When the (100) surface of Mg2CdO3 (C2/m) (13.2 Å film) is calculated with PBEsol, the electron affinity (EA) is 3.07 eV.
When NbTiGe$_{2}$Si$_{2}$ (C2) is calculated with PET-OMAD-S (machine-learned potential), the E$_{form}$ is -0.56 eV atom⁻¹.
When rutile VO$_{2}$ is calculated with PBEsol, the DOS within ~0.2 eV of E$_{F}$ is 0.503 states/eV per atom, the degree of spin polarisation around E$_{F}$ is 83.03 % and the maximum local spin moment is 1.015 μB.
We ran r2SCAN on AlY$_{2}$Si$_{2}$ (Immm) and found that its DOS within ~0.4 eV of E$_{F}$ is 0.399 states/eV per atom.
We ran PET-OMat-S (machine-learned potential) on a neutral Pb vacancy in SrCa6Pb (P4/mmm) (32-atom cell, from the pure elements) and found that its ΔE$_{f}$ is 2.33 eV.
When Ga substituting for Si in a sheet of Si2CO2 (1 in 8) is calculated with PBE, the calculated largest eigenvalue gap in the neighborhood of the Fermi level is 1.706 eV and the calculated ε(lowest unoccupied) − ε(highest occupied) is 0.000 eV.
When a (0001)-oriented surface of Ag$_{2}$Li (P$\bar{3}$m1) (13.6 Å thick) is calculated with PBE+D3, the DOS within ~0.2 eV of E$_{F}$ is 0.290 states/eV per atom.
We ran LDA on a neutral B vacancy in r-BN (R3m) (32-atom cell, B-rich) (remark: doubtful: it includes the strain energy of another functional's geometry) and found that its ΔE$_{f}$ is 10.41 eV.
When ordered Na$_{0.5}$Li$_{0.5}$TaO$_{3}$ (Cmmm) is calculated with PBEsol, the conduction-band effective mass is 0.42 m_e.
We ran PET-OMat-S+D3(BJ) (machine-learned potential) on a sheet of WMo2Se6 (Cm) (2 layers) and found that its energy of cleavage is 0.57 J/m².
When the (10-10) surface of hcp Al (P63/mmc) (12.3 Å film) is calculated with EAM (force field), the specific surface energy is 0.90 J/m². When Al (Fm-3m) is measured, the mean surface energy is 1.08 J/m² (polycrystal).
We ran PBE on PbSi$_{2}$Ge$_{3}$ (Imm2) and found that its mass per unit volume is 5.261 g/cm^3, its mean nearest-neighbor separation is 2.499 Å and its mean nearest-neighbour (NN) distance of lead for a coordination number of 4 is 2.682 Å.
When the (11-20) surface of Ta2AsP (P-6m2) (6.6 Å film) is calculated with PET-MAD-S 1.6 (machine-learned potential), the specific surface energy is 2.31 J/m².
When a neutral Si vacancy (site 1 of 8) in HfTi7Si8 (Pm) (32-atom cell, from the pure elements) is calculated with PBE, the ΔE$_{f}$ is 2.63 eV.
We ran PBEsol on ordered Cs$_{0.5}$K$_{0.5}$GeI$_{3}$ (R3m) and found that its average volume per atom is 40.4 A^3/atom.
When ordered Mg$_{0.5}$Cd$_{0.5}$S$_{0.5}$Se$_{0.5}$ (P3m1) is calculated with MS2, the calculated energy gap is 1.84 eV.